First-principles data

With hybrid DFT (HSE06), we obtain for Y on Hf's site next to Zr on Hf's site in HfO2 (Pca21) (charge +1, spin 1, about C1 symmetry, nucleus: O with 2 Hf at 2.10 to 2.14 Å, 1 O at 2.31 Å and 1 Y at 2.37 Å, 4.39 Å from the atom with the most spin) (remark: the electron may be partly the host's own) a principal ¹⁷O hyperfine value (smallest in size) of 18.6 MHz, a principal ¹⁷O hyperfine value (middle in size) of 19.4 MHz, a principal ¹⁷O hyperfine value (largest in size) of -119 MHz and a core-polarization part of the isotropic ¹⁷O hyperfine coupling of 39.4 MHz.

Calculations on a C atom (bonded to 3 H and C; one of 12 alike) of intact adsorbed Hf(OtBu)4 on pristine Ru(0001) (areal coverage of 0.63 per square nanometer) with RPBE ΔSCF on r2SCAN+rVV10 geometries (remark: not checked against measurements) yield a core-level C 1s binding-energy shift (relative to C bonded to 3 H and C in gaseous Hf(OtBu)4, after adding the adsorbate-free surface's work function) of -0.72 eV.

With HSE06 on r2SCAN geometries, we obtain for an O atom (bonded to 3 In; 2.07 Å from the defect) at an O vacancy holding two H (charge +2; as one H on metal and a hydroxyl; the missing O was bonded to 4 In; nearest metals In at 2.1 Å, In at 2.2 Å, In at 2.5 Å, In at 2.6 Å and Ga at 3.6 Å) in amorphous indium-gallium oxide (2:1 In:Ga) (remark: such values missed their lab check; a learned potential made the glass) a quadrupole coupling C_Q of ¹⁷O of 6.19 MHz.

Calculations on an O monovacancy near the interface of HfO2-capped, Ga-terminated GaAs(001) (0.4 Å into the amorphous HfO2 from interface 2, the lower cation-terminated (001) face of GaAs against HfO2, at a site bonded to 2 Ga + 1 Hf) with hybrid DFT (HSE06) (remark: one site in one model) yield a net spin moment (charge state 0) of 0.00 μB and a shortest distance across the vacancy, Ga-Ga (charge state 0) of 2.75 Å.

Calculations on the reaction Cu(OCH3)* → Cu vacancy + Cu(OCH3)(g) at a top Cu atom (originally bonded to 3 Cl) on CuCl(110) (1.60 nm² cell) with ωB97M-V//r2SCAN+rVV10 (remark: not checked against measurements; the whole slab distorted, so it may not be the real surface) yield a desorption energy of the etch product of 3.16 eV.

Calculations on a random distribution of Mg on the Si sublattice of nickel monosilicide (Pnma, orthorhombic) (mean over directions with stationary atoms, defect-to-lattice-site ratio 3.1:100, or 6% of the silicon positions) with r2SCAN + Kubo-Greenwood on PBEsol geometries (remark: over 15% unsure, as the sampled cells differ) yield a residual resistivity of 23.8 μΩ cm and a residual resistivity per defect concentration of 7.6 μΩ cm per % of sites.

Calculations on Ni_Si in titanium monosilicide (Pnma, orthorhombic) with DFT (r2SCAN) (remark: not checked against measurements) yield a solution energy (against bulk Ni and bulk Si) of 0.88 eV.

With hybrid DFT (HSE06), we obtain for the Ga_In-Ga_In complex in bixbyite diindium trioxide (charge +1, spin 1/2, on the In site with 6 O at a mean 2.18 Å and the In site with 6 O at a mean 2.19 Å, about C1 symmetry, nucleus: Ga with 5 O at 1.90 to 2.06 Å, part of the defect, 2.75 Å from the atom with the most spin) a net spin on the atom (in its Voronoi cell) of -0.006 electrons, a net s spin on the atom (in its PAW sphere) of -0.002 electrons and a net p spin on the atom (in its PAW sphere) of -0.004 electrons.

With DFT (r2SCAN), we obtain for Co diffusing by the vacancy mechanism in titanium disilicide (Cmcm, orthorhombic) (substituting for Si, with an Si vacancy partner, cell setting a < c < b, rich conditions bounded by the elemental phases or by spontaneous vacancy formation, other compounds neglected) (remark: this method missed its lab check; diffusion in real samples may be far faster) an activation energy of diffusion with equilibrium vacancies (Ti-rich) of 1.19 eV and an activation energy of diffusion with equilibrium vacancies (Si-rich) of 1.90 eV.

With a collision-limit estimate on r2SCAN-D4//PBE0-D3(BJ) with Lindemann falloff, we obtain for the gas-phase reaction RuH2(PF3)4 → Ru(PF3)4 + H2 (remark: not checked against measurements) a log10 of an upper bound on the rate constant in s⁻¹ (300 °C, in 100 Pa of N2) of 2.9.

Calculations on polar Pca2₁ ZrO2 containing Zn on 3.12% of cation sites together with compensating O-site vacancies on 1.56% of O sites (-2% biaxial strain relative to the polar phase's (001) plane, lowest-energy orientation for this phase, one Zr31ZnO63 SQS cell) with HSE06 on r2SCAN+rVV10 geometries (remark: not checked against measurements) yield a theoretical band gap (counting any defect levels) of 5.1 eV.

Calculations on Te on As's site next to a vacancy of In in CuAu-I ordered InGaAs2 (P-4m2) (an ordered alloy, in its lowest form at each charge) with hybrid DFT (HSE06) (remark: the spin is unsure; not checked against measurements) yield a transition level above the valence band top at a hydrostatic volume change of -1.5% (0/-1) of 0.206 eV, a transition level above the valence band top at a hydrostatic volume change of +1.5% (0/-1) of 0.262 eV, a transition level above the valence band top at -2% biaxial strain in the (001) plane (0/-1) of 0.169 eV, a transition level above the valence band top at -1% strain under uniaxial stress along [100] of the tetragonal cell in the most favourable orientation (0/-1) of 0.150 eV and a transition level above the valence band top at +1% strain under uniaxial stress along [100] of the tetragonal cell in the most favourable orientation (0/-1) of 0.198 eV.